Computed values

PBEsol gives tetragonal K<sub>2</sub>RbNbO<sub>4</sub> in No. 82 (remark: without LO-TO splitting) a highest zone-center phonon frequency of 799 cm-1.
PBEsol gives cubic Ca<sub>3</sub>MgN in No. 221 a volume of 24.3 Å³/atom.
HSE06 predicts that orthorhombic Rb<sub>2</sub>MgICl<sub>3</sub> in No. 71 has a calculated band gap of 5.03 eV.
optPBE-vdW predicts that cubic La<sub>2</sub>Rh in No. 225 has a volume of 30.1 Å³/atom.
PET-OMat-S (machine-learned potential) gives rhombohedral ZnSnAs<sub>2</sub> in No. 160 an energy relative to the I-42d structure of 31.28 meV/atom.
HSE06 gives trigonal SrFeIrSe<sub>6</sub> in No. 149 (remark: doubtful) a shear modulus (Hill average) of 22.62 GPa, a Young's modulus (Hill average) of 60.62 GPa, an elastic constant C11 of 103.9 GPa, an elastic constant C12 of 51.91 GPa, an elastic constant C13 of 34.31 GPa and an elastic constant C33 of 119.1 GPa.
HSEsol+SOC gives orthorhombic Cs<sub>2</sub>Li<sub>4</sub>BiSb in No. 25 a calculated band gap of 0.93 eV.
PBEsol gives rhombohedral CsRbSn<sub>2</sub>O<sub>3</sub> in No. 166 (remark: without LO-TO splitting) a highest zone-center phonon frequency of 673 cm-1.